DFT results

With HSE06 on r²SCAN+rVV10 geometries, we obtain for monoclinic ZrO₂, space group P21/c, with Ge substituted on 6.25% of the cation sublattice (film constrained in plane to the (001) net of the polar phase, biaxially strained by -2%, own lowest-energy orientation, alloy modeled by one Zr₃₀Ge₂O₆₄ SQS) (remark: not checked against measurements) a calculated band-gap energy (counting any defect levels) of 4.99 eV.